the reaction SiCl2* → SiCl* + Cl* on Rh(111) by optB88-vdW//rev-vdW-DF2 (remark: the same calculation in rev-vdW-DF2 missed its lab check) → transition-state energy relative to the adsorbed reactant 0.11 eV, ETS − E(gas-phase reactant) -3.23 eV
complexation equilibrium [Cd(H2O)7]²⁺ + H2PO4⁻ ⇌ [Cd(H2PO4)(H2O)5]⁺ + 2 H2O in water, ligand, in any protonation state: phosphate by LC-ωPBE-D3(BJ)/SMD//B3LYP-D4 with no outer waters (remark: the same calculation in ωB97M-V/SMD missed its lab check; the method's mean absolute error on like measurements is 8.8 log units) → log K for binding at 25 °C 6.3
a-HfO2 with an OH site density of 6.7 sites/nm², reaction O-H* + Hf(OtBu)4 → O-Hf(OtBu)3* + tBuOH (Hf(OtBu)4 = tetrakis(tert-butoxo)hafnium) at a full inhibitor layer of acetylacetone (enol) (bound by Hacac + OH* → C5H7O2* + H2O; 3.3 per nm²), less one molecule per cell,, 1.19 nm² periodic slab, gas held at 10 Pa by transition-state theory on rev-vdW-DF2//r²SCAN+rVV10 (remark: not checked against measurements; a surface atom is drawn up, over an unknown barrier; an unconfirmed saddle; crowded by its periodic images; one patch of a glass that a learned potential made; with estimated vibrations) → Arrhenius activation energy of the surface reaction starting from the adsorbed state at 250 °C 1.87 eV, log10(k/s⁻¹) from the adsorbed state at 250 °C -9.2
single gas-phase pair of neutral V and Ba atoms, zero of energy at infinitely separated atoms, lowest electronic state obtained by scalar-relativistic Hartree-Fock (remark: not checked against measurements) → interatomic potential energy U(r) at r = 0.7 Å 650.7 eV, interatomic potential energy U(r) at r = 0.8 Å 414.1 eV, interatomic potential energy U(r) at r = 0.9 Å 273.4 eV, interatomic potential energy U(r) at r = 1 Å 179.3 eV, interatomic potential energy U(r) at r = 1.1 Å 118.4 eV, interatomic potential energy U(r) at r = 1.2 Å 80.57 eV
a-InGaO (In:Ga = 1:1), O atom (bonded to 2 In and 1 Ga; 3.66 Å from the defect) at interstitial H (charge +1; as a hydroxyl; nearest metals Ga at 2.5 Å, Ga at 2.6 Å, In at 2.7 Å, In at 3.0 Å and In at 3.0 Å) by r2SCAN meta-GGA (remark: not checked against measurements; a learned potential made the glass; without the cell's charged background, about 0.2 eV higher per unit of positive charge; with the core hole its sign may differ) → ΔEB(O 1s, initial state) with respect to the pristine-film O average -0.43 eV, initial-state O 1s core-level shift (CLS) from the same atom's binding energy in the pristine structure 0.39 eV
a-InGaZnO4 (low density, 5.24 g/cc), O atom (bonded to 1 In, 1 Ga and 1 Zn; 2.95 Å from the defect) at an O vacancy holding two H (charge 0; as two H on metals; the missing O was bonded to 2 Ga and 2 Zn; nearest metals Ga at 1.8 Å, Zn at 2.1 Å, Ga at 2.7 Å, Zn at 2.7 Å and Zn at 3.6 Å) by r2SCAN meta-GGA (remark: such values missed their lab check; a learned potential made the glass; includes a lasting rearrangement of the glass) → C_Q (e²qQ/h) of ¹⁷O 4.71 MHz, asymmetry parameter η of the electric field gradient tensor 0.21
gas-phase dissociative electron attachment e⁻ + Mg(NHMe)2 → Mg(NHMe)⁻ + NHMe by B2GP-PLYP-D3(BJ)//ωB97X-D3(BJ) (remark: not checked against measurements) → thermochemical reaction threshold ΔE(0 K) 2.15 eV
organosilicate glass (SiCOH) with one methyl group to each Si (modelled as Si22C22O33H66), one CO molecule, at one cell's lowest site, centred 2.31 Å from the nearest atom of the undisturbed glass, closest contact O to H 2.62 Å by rev-vdW-DF2 on r²SCAN+rVV10 geometries (remark: not checked against measurements; the glass is a bond-switching model) → E_sol (vs. free gas, < 0 if bound) -0.20 eV
InMe3 adsorbed on a free monolayer of MoS2, with one top S in 16 missing, coverage 0.72 per nm², intact by RPBE-D3//r²SCAN+rVV10 (remark: not checked against measurements) → binding energy to the surface (negative if bound) -0.69 eV
LiNbO3-type lithium metatantalate, Zn substituting for Li (Zn(Li)) by DD-RSH-CAM (remark: this method missed its lab check on levels) → PL FWHM (300 K, hole capture, initial charge 0) 0.66 eV
a-SiO2 with an OH site density of 4.1 sites/nm², reaction [C5H13O2Si]* + Ru(dmbd)(CO)3 → [C5H13O2Si]Ru(dmbd)(CO)2* + CO (Ru(dmbd)(CO)3 = tricarbonyl(2,3-dimethylbutadiene)ruthenium) at a full inhibitor layer of trimethoxy(propyl)silane (bound by Si(nPr)(OMe)3 + H* → SiC5H13O2* + CH4O; 2.8 per nm²), less one molecule per cell,, 1.45 nm² periodic slab, gas held at 10 Pa by transition-state theory on r²SCAN+rVV10 (remark: not checked against measurements; an unconfirmed saddle; one patch of a glass that a learned potential made; the slab has a lower form; with estimated vibrations) → log10 of the net turnover frequency in s⁻¹ at 150 °C, neglecting competing reactions -18.1, log10 of the net turnover frequency in s⁻¹ at 250 °C, neglecting competing reactions -15.4, log10 of the net turnover frequency in s⁻¹ at 350 °C, neglecting competing reactions -13.4
Co/Si-terminated CoSi2(110) with adsorbed SiH2 by rev-vdW-DF2 (remark: this method missed its lab check) → formation energy ΔEf with respect to gaseous SiH4 and H2 -0.74 eV